{"compound": "amorphous SiO2 with 4.1 OH per nm²", "system": "band of the Si-O stretch of O bonded to Hf and Si (mixed with the motion of the slab's own bonds; the lower in wavenumber of 2 such; one mode per cell) at the reacting site before the step O-H* + (O)2Hf(C5H5)(NMe2)* → (O)3Hf(C5H5)* + HNMe2 (earlier: HfCp(NMe2)3 binds at O-H and loses NMe2 as HNMe2, then the grafted group loses NMe2 as HNMe2 to another O-H), 1.5 nm² cell", "method": "r²SCAN+rVV10", "remark": "not checked against measurements; one small patch, and a learned potential made the glass", "IR intensity per cell with the field normal to the surface [km/mol]": 0.4}
{"compound": "otherwise hydrogen-covered silicon (111) face", "system": "band of the symmetric Si-Cl stretch of Cl bonded to Si (mixed with the Si-Si stretch of SiH bonded to two Cl and Si; one mode per cell) at the reacting site after the step SiHCl3(g) → SiHCl2* + Cl* (at two neighbouring top atoms (bare Si and bare Si)), cell area 1.2 nm²", "method": "DFT-PBEsol", "remark": "not checked against measurements; the product may have lower forms", "IR intensity per cell with the field normal to the surface [km/mol]": 27}
{"compound": "bare monoclinic HfO2(-111)", "system": "band of the rock of CH3 bonded to Si (the 2nd highest in wavenumber of 3 such; one mode per cell) at the reacting site after the step SiMe2(NMe2)2 → SiMe2(NMe2)* + NMe2*, 1.3 nm² cell", "method": "DFT-PBEsol", "remark": "not checked against measurements; the product may have lower forms; rough, from few k-points", "integrated IR absorption intensity per cell, summed over both in-plane polarisations [km/mol]": 11}
{"compound": "Si3N4 (amorphous, surface NH2: 4.3 nm⁻², surface NH: 4.3 nm⁻²)", "system": "band of the N-H stretch of NH bonded to Hf and Si (one mode per cell) at the reacting site after the step N-H* + Hf(NMe2)4 → N-Hf(NMe2)3* + HNMe2, cell area 1.2 nm²", "method": "DFT-PBEsol", "remark": "not checked against measurements; one small patch, and a learned potential made the glass; the product may have lower forms; rough, from few k-points", "integrated IR absorption intensity per cell, summed over both in-plane polarisations [km/mol]": 1.4}
{"compound": "amorphous InGaZnO4 surface model (OH coverage = 6.9 nm⁻²)", "system": "band of the O-H stretch of weakly hydrogen-bonded OH bonded to two Zn (one mode per cell) at the reacting site after the step O-AlCl2* + H2O → O-AlCl(OH)* + HCl (earlier: AlCl3 monomer binds at O-H and loses Cl as HCl), cell area 1.2 nm²", "method": "rev-vdW-DF2", "remark": "not checked against measurements; one small patch, and a learned potential made the glass; the product may have lower forms", "IR intensity per cell with the field normal to the surface [km/mol]": 12}
{"compound": "bare Ru(0001) surface", "system": "band of the rock of CH3 bonded to three Ru (the lower in wavenumber of 2 such; one mode per cell) at the reacting site after the step InMe3 → InMe2* + Me*, cell area 1.0 nm²", "method": "rev-vdW-DF2", "remark": "not checked against measurements; the product may have lower forms", "IR intensity per cell with the field normal to the surface [km/mol]": 0.0}
{"compound": "otherwise hydrogen-covered germanium (110) face", "system": "band of the rock of GeH3 bonded to Ge (2 modes per cell) at the reacting site after the step GeH4(g) → GeH3* + H* (at two bonded surface atoms (bare Ge and bare Ge)), cell area 1.4 nm²", "method": "rev-vdW-DF2", "remark": "not checked against measurements; the product may have lower forms", "IR intensity per cell with the field normal to the surface [km/mol]": 1.5}